First-principles data

Task: estimate the r²SCAN result for Ni55W45 (amorphous) (spin polarization off, neighbour list from summed covalent radii with a 0.45 Å margin) (remark: a learned potential made the glass).
Answer: mean Ni–Ni bond distance 2.51 Å, mean Ni-W distance 2.67 Å and mean W–W bond distance 2.93 Å